Crystal  Symmetry  Case  Theory  Remark  Result
CrRu3  Pm-3m  +2.4% uniaxial strain along [001], other dimensions held  BEEF-vdW  -  density of states N(E) averaged over approximately E$_{F}$ ± 0.2 eV 1.195 states/eV per atom; mean Fermi velocity ⟨v$_{F}$⟩ 4.032 10⁵ m/s; strain energy 9.321 meV/atom; axial stress under uniaxial loading (tensile positive) 8.934 GPa
Ta-Hg-Cu compound TaHgCu  P4/nmm, no. 129  -  revTPSS  -  density of states N(E) averaged over approximately E$_{F}$ ± 0.2 eV 0.579 states/eV per atom
Ti-Ru-Ni compound TiRu$_{2}$Ni  I$\bar{4}$m2, no. 119  -  GAM  -  density of states N(E) averaged over approximately E$_{F}$ ± 0.2 eV 1.074 states/eV per atom; mean Fermi velocity ⟨v$_{F}$⟩ 2.924 10⁵ m/s
CMg$_{2}$NTi$_{4}$  P$\bar{3}$m1, no. 164  -2% strain applied along the [0001] axis  SCAN  -  density of states N(E) averaged over approximately E$_{F}$ ± 0.2 eV 0.607 states/eV per atom
Ta2Ti2WRu3  P4mm  -  r2SCAN+SOC  -  density of states N(E) averaged over approximately E$_{F}$ ± 0.2 eV 0.391 states/eV per atom
Ti2CoCuAl4  R-3m  +1% biaxial strain in the (11-20) plane  MS0  -  density of states N(E) averaged over approximately E$_{F}$ ± 0.2 eV 0.720 states/eV per atom
LaNbP2  R-3m  on the lattice of LaHfP2  r2SCAN-L  -  density of states N(E) averaged over approximately E$_{F}$ ± 0.2 eV 0.460 states/eV per atom; mean Fermi velocity ⟨v$_{F}$⟩ 3.468 10⁵ m/s
ordered In$_{0.75}$Al$_{0.25}$P  Cmmm, no. 65  -  SCAN+rVV10  -  density of states N(E) averaged over approximately E$_{F}$ ± 0.2 eV 0.449 states/eV per atom
La-Zn-Al compound LaZn$_{3}$Al  I4mm, no. 107  -1.6% strain applied along the [110] axis  r2SCAN  -  density of states N(E) averaged over approximately E$_{F}$ ± 0.2 eV 0.397 states/eV per atom; strain energy 1.861 meV/atom; axial stress under uniaxial loading (tensile positive) -1.776 GPa
TiLiAu  I4mm  -  PBEsol+SOC  not the ground state  density of states N(E) averaged over approximately E$_{F}$ ± 0.2 eV 0.734 states/eV per atom; largest local spin magnetic moment μ$_{spin}$ 0.512 μ_B; maximum on-site orbital magnetic moment (absolute value) 0.011 μ_B
La-Ir-Rh-Au compound La$_{4}$IrRh$_{3}$Au$_{2}$  Cm, no. 8  +2.25% [100] uniaxial strain, lateral dimensions fixed  vdW-DF-cx  -  density of states N(E) averaged over approximately E$_{F}$ ± 0.2 eV 0.672 states/eV per atom
titanium niobium nitride TiNbN  P4/nmm, no. 129  constrained to the ZrNbN lattice  HSE06  -  density of states N(E) averaged over approximately E$_{F}$ ± 0.2 eV 0.352 states/eV per atom; Hill shear modulus 71.13 GPa; Hill Young's modulus E$_{H}$ 179.6 GPa; elastic constant C$_{11}$ 217.4 GPa; elastic constant C$_{12}$ 22.38 GPa; elastic constant C$_{13}$ 106.4 GPa